Formula	Symmetry	Case	Functional	Remark	Result
β-Ga$_2$O$_3$	C2/m	pair made of an O self-interstitial and Ga-site Si, charge +1, at a 4-fold site of Ga and a 3-fold site of O, Cs symmetry, local vibrational mode: the 4th highest of 5, shared by the defect's Si and O	DFT-r2SCAN	its lab check passed, but had no case like this	²⁸Si→³⁰Si isotope shift of the harmonic frequency for the defect's Si atom -10.0 cm⁻¹; harmonic wavenumber shift Δν on substituting ¹⁸O for ¹⁶O at the defect's oxygen site -10.7 cm⁻¹; change in harmonic vibrational frequency on ¹⁸O labelling of one ¹⁶O lying 1.64 Å from the Si of the defect -17.1 cm⁻¹
amorphous In-Ga-Zn-O (In:Ga:Zn = 3:1:1)	-	14 Zn atoms, pristine, quenched model 8	DFT-r2SCAN	not checked against measurements; a learned potential made the glass	site-to-site standard deviation of the initial-state zinc 1s core-level shift 0.32 eV; lowest Zn 1s core-electron binding energy (CEBE) shift from the site average in the initial-state picture -0.49 eV; max. initial-state Zn 1s BE shift (vs. the mean of these Zn atoms) 0.82 eV